[r2SCAN] cubic Al3GaP4 (P-43m), Ir_Al, atomically ordered alloy: d_min(Ir–P), q = +2 = 2.28 angstrom, displacement of Ir from the lattice site in charge state +2 = 0.02 angstrom, d_min(Ir–P), q = +1 = 2.30 angstrom, displacement of Ir from the lattice site in charge state +1 = 0.06 angstrom